NiSbO4 in I41md
functional: r²SCAN
magnetic moment per atom: 0.17 Bohr magnetons per atom

monoclinic Br$_6$MnV in #5
functional: r2SCAN+U+rVV10
E$_f$: -0.96 eV per atom

MoSeO5 in Cm
functional: r²SCAN
average volume per atom: 16.8 Å3/atom

MnPtSe3 in R-3
functional: r2SCAN+rVV10
E$_f$: -0.52 eV per atom